## γ-NaAlO2
DFT (r2SCAN) results
formation energy: -2.81 eV per atom
experiment: NaAlO2 (Pna21): formation enthalpy = -273 kcal/mol (298 K)

## tetragonal NaLi2NbO4 (I-42m, #121)
hybrid DFT (HSE06) results
net magnetization: 0.00 Bohr magnetons per atom

## CaS2O7 (C2)
DFT (r2SCAN) results
volumetric mass density: 2.43 g/cm³
E_compound − E_competing phases: 5 meV per atom
crystal binding energy relative to isolated atoms: 4.70 eV per atom

## Ba12Ni2Sn3 (I4/mmm)
DFT (r2SCAN) results
volumetric mass density: 4.88 g/cm³
crystal binding energy relative to isolated atoms: 2.89 eV per atom
N(EF): 0.43 per eV per atom